Q: What does optB88-vdW on rev-vdW-DF2 geometries give for an ordered monolayer of the phosphonic acid C4H11O3P (R-PO(OH)2 → RPO3* + H2, R = butyl) on adsorbate-free Cu(111) surface (4.55 molecules per square nanometre, with 1 in the computational cell) (remark: not checked against measurements; noisy by about 0.05 eV)?
A: The work function of the uncoated surface is 5.08 eV.

Q: What does DFT (r2SCAN) give for an O atom (bonded to 3 Ga; 3.21 Å from the defect) at interstitial H (charge +1; as a hydroxyl; nearest metals Ga at 2.3 Å, Ga at 2.4 Å, Ga at 2.5 Å, Ga at 2.7 Å and Ga at 3.1 Å) in Ga₂O₃ (amorphous) (remark: not checked against measurements; a learned potential made the glass; without the cell's charged background, about 0.2 eV higher per unit of positive charge; with the core hole its sign may differ)?
A: The initial-state O 1s binding-energy shift (relative to its element's mean in the defect-free film) is -0.17 eV and the initial-state O 1s binding-energy shift (relative to the same atom without the defect) is 0.46 eV.

Task: estimate the DFT (r2SCAN) result for an O atom (bonded to 4 In; 3.55 Å from the defect) at an O vacancy (charge +2; the missing O was bonded to 3 In; nearest metals In at 2.3 Å, In at 2.5 Å, In at 2.6 Å, In at 2.6 Å and Ga at 3.5 Å) in amorphous indium gallium oxide with an atomic In:Ga ratio of 3:1 (remark: such values missed their lab check; a learned potential made the glass).
Answer: quadrupole coupling C_Q of ¹⁷O 2.79 MHz and field-gradient asymmetry η 0.52

Task: estimate the DFT-PBEsol result for the band of the antisymmetric C-H stretch of CH3 bonded to In (4 modes per cell) at the reacting site after the step O-H* + InMe3 → O-InMe2* + CH4 on α-cristobalite SiO2(101) with 4.9 single silanols per nm² (1.6 nm² cell) (remark: not checked against measurements; the product may have lower forms; rough, from few k-points).
Answer: infrared intensity (per cell, summed over both in-plane directions) 7.1 km/mol

Q: What does DFT (r2SCAN) give for off-center N on the Al site in cubic IrAl (space group Pm3̄m, cubic)?
A: The relaxation volume (216-site supercell) is 0.3 Å³, the distance from the defect atom to the nearest Al atom is 1.80 Å, the displacement of the N defect atom from the center of its site is 1.44 Å and the Bader charge of the N defect atom is -1.41 e.

Q: What does RPBE//rev-vdW-DF2 give for Ni(CH2CHCH2)(CH2CHCH) adsorbed on Al/Ni-terminated NiAl(110) (remark: the same calculation in rev-vdW-DF2 missed its lab check)?
A: The formation energy (against Ni(s), CH4(g) and H2(g)) is 8.04 eV.

Task: estimate the HSE06-D3(BJ)//r²SCAN+rVV10 result for the reaction Ru(PhEt)(Et-chd·H)* + H2 → RuH(PhEt)* + Et-chd·H2 on Cu2O(100) with 5.6 bridging OH per nm² (a model of copper's native oxide), carrying the product of O-H* + Ru(PhEt)(Et-chd) → O-Ru(PhEt)(Et-chd·H)* (supercell area of 1.43 nm²) (remark: not checked against measurements).
Answer: reaction energy (from the separated reactants to the separated products) -0.88 eV

Q: What does harmonic transition-state theory on rev-vdW-DF2 give for the surface dissociation step SiCl₂I* + * → SiClI* + Cl* on Co/Si-terminated CoSi(100) (remark: this method missed its lab check on barriers)?
A: The log10 of the forward rate constant in s⁻¹ (200 °C) is 10.6, the log10 of the forward rate constant in s⁻¹ (300 °C) is 11.0, the log10 of the forward rate constant in s⁻¹ (400 °C) is 11.3 and the log10 of the backward rate constant in s⁻¹ (300 °C, per site at unit coverages) is 10.2.

Q: What does optB88-vdW//rev-vdW-DF2 give for the reaction 2 MoOF4(g) + 2 NH3(g) → Mo(s) + MoO2F2(g) + N2(g) + 6 HF(g) (remark: this method missed its lab check, putting depositions too far uphill)?
A: The electronic reaction energy is 4.06 eV, the reaction free energy with each gas at 1 bar (200 °C) is 1.19 eV, the reaction free energy with each gas at 1 bar (300 °C) is 0.65 eV and the reaction free energy with each gas at 1 bar (400 °C) is 0.10 eV.

Task: estimate the DFT-PBEsol result for the band of the Si-Si stretch of SiH bonded to two Cl and Si (mixed with the motion of the slab's own bonds; symmetric Si-Cl stretch of Cl bonded to Si; one mode per cell) at the reacting site after the step SiH2Cl2(g) → SiHCl2* + H* (at the two atoms of one dimer (bare Si and bare Si)) on clean Si0.75Ge0.25(001)-2×1 (simulation cell of 2.4 nm²) (remark: not checked against measurements; the product may have lower forms; rough, from few k-points).
Answer: infrared intensity (per cell, summed over both in-plane directions) 3.8 km/mol

Task: estimate the r²SCAN ΔSCF on r²SCAN+rVV10 geometries result for an Al atom (bonded to H and 2 C, and to O of the surface) of intact adsorbed AlHMe2 on a-Al₂O₃ (7.2 OH/nm²) (adsorption density 0.90 nm⁻²) (remark: not checked against measurements; one small patch, and a learned potential made the glass; the surface is metastable, as it has a lower form; a bond of the surface opens).
Answer: core-level Al 2p3/2 binding-energy shift (relative to Al bonded to H and 2 C in gaseous AlHMe2) -2.12 eV, initial-state part of the Al 2p3/2 shift (relative to Al bonded to H and 2 C in gaseous AlHMe2) -0.88 eV and final-state (screening) part of the Al 2p3/2 shift (relative to Al bonded to H and 2 C in gaseous AlHMe2) -1.24 eV

Q: What does DFT (r2SCAN) give for the Rh vacancy at the intrinsic stacking fault on (111) in cubic Rh (space group Fm3̄m, cubic)?
A: The relaxation volume (far from the fault) is -5.0 Å³.